First-principles data

Compound, Space group, Theory, Result
NiPtZn6, Fmmm, r²SCAN, number of electrons in occupied 3d states per Ni atom 9.1; E_F-referenced center of mass of the occupied Ni 3d partial DOS -1.66 eV; number of electrons in occupied 5d states per Pt atom 9.4; E_F-referenced center of mass of the occupied Pt 5d partial DOS -3.78 eV; number of electrons in occupied 3d states per Zn atom 10; E_F-referenced center of mass of the occupied Zn 3d partial DOS -7.83 eV
Ag5InF8, #82, r²SCAN, electron effective mass in the ab plane 0.43 m_0; effective electron mass in the c direction 0.41 m_0
K3Ba2NpO6, #12, r²SCAN shifted to the HSE06 gap, refractive index in the long-wavelength limit 1.80; electronic contribution to the dielectric constant 3.23; 589 nm refractive index 1.83; long-wavelength Δn 0.060; Δn(589 nm) 0.067; V_d 33
Rb2XeF8, #44, HSE, "calculated smallest direct band-gap energy E_g,dir 4.53 eV; calculated SOC-corrected band gap 4.11 eV; calculated lowest direct bandgap including spin-orbit interaction 4.24 eV"